At the r2SCAN level, SrLa7 in Immm shows a formation enthalpy of 0.03 eV atom⁻¹.
At the r²SCAN+U level, orthorhombic Cs4PuCl6 in No. 64 shows a size of the spin moment per plutonium atom with spin-orbit interaction included of 5.33 μB and a net spin magnetisation including spin-orbit coupling of 5.86 μB per formula unit.
According to r²SCAN+rVV10, monoclinic C13H21NO3 in No. 4 has a second-order elastic constant C44 of 6.3 GPa, a second-order elastic constant C55 of 5.0 GPa, a second-order elastic constant C66 of 7.3 GPa, a second-order elastic constant C15 of 0.2 GPa, a second-order elastic constant C25 of 3.2 GPa and a second-order elastic constant C35 of -1.0 GPa.
According to r²SCAN+U, orthorhombic KCo3Fe(PO4)3 in No. 58 has a valence-band separation Ev1 − Ev2 within the VBM spin channel of 0.00 eV and an energy spacing ΔE between the α- and β-spin valence-band tops of 0.83 eV.
According to r²SCAN+U, tetragonal Sr2MnCrO6 in No. 123 has an unscreened plasma energy of the conduction electrons of 1.79 eV, a minimum unscreened plasma energy over polarizations of 1.30 eV, a ħω of the lowest plasmon of 11.64 eV, a solar absorptance of an opaque sample of 77 %, a visible light transmittance of a 10 nm film of 65 % and an energy width ΔE of the hyperbolic window of 0.13 eV.
At the r2SCAN level, tetragonal CaPd7Sb2 in No. 139 shows a CIE L* of 78, an a* of 1, a CIE b* of 0.00 and a C*ab of 1.
According to r2SCAN, monoclinic MgTi6S12 in No. 12 has a second-order elastic constant C46 of -14.7 GPa.
According to r²SCAN+rVV10, monoclinic Pr4CuBr5 in No. 12 has an average volume per atom of 31.4 Å^3/atom.
According to r2SCAN, monoclinic Nb4Fe2In5 in No. 10 has an unscreened plasma frequency of 2.23 eV, a root-mean-square Fermi velocity of 3.13 ×10⁵ m/s, a product of resistivity and mean free path of 33.6 ×10⁻¹⁶ Ω m², a minimum plasma frequency of 1.73 eV, a largest principal plasma frequency of 2.92 eV and an electrical resistivity times electron mean free path (ρ·λ) for transport along the best axis of 20.3 ×10⁻¹⁶ Ω m².
At the HSE06 level, hexagonal BaCoSiO4 (barium cobalt orthosilicate) in No. 173 shows a maximum absolute local magnetic moment on Co (atomic-sphere integration) of 2.51 μB.
At the r2SCAN level, monoclinic Ti4GaSn in No. 12 shows an unscreened plasma frequency of 3.07 eV, a root-mean-square Fermi velocity of 3.36 ×10⁵ m/s, a product of resistivity and mean free path of 19.2 ×10⁻¹⁶ Ω m², a minimum plasma frequency of 1.75 eV, a largest principal plasma frequency of 4.31 eV and an electrical resistivity times electron mean free path (ρ·λ) for transport along the best axis of 10.9 ×10⁻¹⁶ Ω m².
At the r²SCAN+U level, wolframite-type NiMoO4 in P2/c shows a me* (DOS) of 3.2 m₀, an effective density of states for electrons at T = 300 K of 1.5e+20 per cm³, an E(next same-spin CB) − E(lowest CB) of 0.05 eV, a hole effective mass mp* of 4.1 m₀, a hole density-of-states effective mass of 7.7 m₀ and an effective DOS Nv (T = 300 K) of 5.4e+20 per cm³.